First-principles data

[r²SCAN] LiGaSi2N4 (I-4): theoretical band-gap energy = 3.81 eV
[r²SCAN+rVV10] Cs2CoMn2Te4 (P4222): density = 5.20 g/cc, decomposition energy (negative if stable) = 37 meV per atom, cohesive energy per atom = 3.39 eV/atom
[r²SCAN+rVV10] AgAu2SI (P4/nmm): density = 9.49 g/cc, decomposition energy (negative if stable) = 83 meV per atom, cohesive energy per atom = 3.12 eV/atom
[r²SCAN+rVV10] PtCr2O8 (C2/m, no. 12): V/N = 12.5 Å³ per atom
[r²SCAN] Cs3CuFeO4 (C2/c, no. 15): magnetic moment = 0.00 μB per atom
[HSE] TlBi2BS5 (P21/m): theoretical band-gap energy = 1.93 eV
[HSE] Na2Nb3Tc3Te6 (P31, no. 144): theoretical band-gap energy = 0.27 eV
[r²SCAN with spin-orbit coupling, self-consistent] Pb2Fe2O5 (I4/mmm, no. 139): magnetic anisotropy constant K (r²SCAN, self-consistent) = -1.85 MJ/m³, E_MCA per magnetic atom (self-consistent r2SCAN+SOC) = -0.893 meV
[r²SCAN] monoclinic NiP2: formation energy per atom = -0.42 eV/atom [expt.: formation enthalpy = -129.3 kJ/mol (298 K, relative to white phosphorus)]
[r²SCAN+rVV10] HgAu2Se2 (P21/m, no. 11): formation energy per atom = -0.10 eV/atom
[PBEsol+U+V] FeS2O6F2 (C2, no. 5): d-state share of the valence band edge calculated with PBEsol+U+V = 9 %, average U value from linear response theory = 8.19 eV, linear-response inter-site V averaged over the ligands = 1.43 eV
[r²SCAN] Cs2TeO3 (P321, no. 150): density = 4.58 g/cc, decomposition energy (negative if stable) = -121 meV per atom, cohesive energy per atom = 3.64 eV/atom
[GGA-PBE] CsCaSb (P4/nmm, no. 129): magnetic moment = 0.00 μB per atom
[r²SCAN+U+rVV10] NiScO3 (R3, no. 146): formation energy per atom = -2.39 eV/atom
[r²SCAN+rVV10] HgPdF6 (R-3, no. 148): V/N = 13.4 Å³ per atom
[r²SCAN] Fe2Ni5Si (P4/mmm, no. 123): theoretical band-gap energy = 0.00 eV
[PBEsol+DMFT at 600 K with a fixed double counting] LaMn2Ni3 (P6/mmm, no. 191), double counting: fixed, kelvin: 600: magnetic-ion PDOS normalized to the total DOS at the poorer DMFT gap edge (0 when the gap is absent or determined by a wide band) = 0.0 %
[r²SCAN] Na2TcO2 (C2/m, no. 12): formation energy per atom = -1.36 eV/atom
[HSE] N2S3Cl (P-1, no. 2): theoretical direct gap Eg^dir = 1.77 eV
[GGA-PBE] ZrV2B2 (Cmmm, no. 65): magnetic moment = 0.00 μB per atom
[r²SCAN] CsAlO2 (Fd-3m): density = 4.75 g/cc, decomposition energy (negative if stable) = -175 meV per atom
[r²SCAN+rVV10] BaTaO2(OH)3 (P1, no. 1): magnetic moment = 0.00 μB per atom
[r²SCAN] BaMnO4 (Pnma): formation energy per atom = -2.21 eV/atom [expt.: formation enthalpy = -282 kcal/mol]
[r²SCAN] Nb4Co8Al3Si (I4/mmm, no. 139): magnetic moment = 0.56 μB per atom